First-principles data

r2SCAN+rVV10 run on C14H12Cl3N5Os (space group C2/c, no. 15) finished: electrons per atom (filled shells, Os 5d) = 5.6, band centre from the valence band top (filled shells, Os 5d) = -4.20 eV, electrons per atom (filled shells, C 2p) = 2.8, band centre from the valence band top (filled shells, C 2p) = -4.88 eV, electrons per atom (filled shells, N 2p) = 3.3, band centre from the valence band top (filled shells, N 2p) = -5.69 eV
DFT (r2SCAN) run on Ni4Zn3Sn (space group I4/mmm, no. 139) finished: colour CIELAB (L*) = 74, colour CIELAB (a*) = 5, colour CIELAB (b*) = 14, colour CIELAB (C*) = 14